Computed values

Pt6AlGa (Fm-3m), m/n superlattice, m = 1, n = 1
functional: r²SCAN+rVV10
D(E) averaged from about 0.4 eV below to about 0.4 eV above E_F: 0.570 states/eV per atom

PtAuIn3 (P2/c), m/n superlattice, m = 2, n = 2
functional: DFT (PBEsol)
D(E) averaged from about 0.4 eV below to about 0.4 eV above E_F: 0.312 states/eV per atom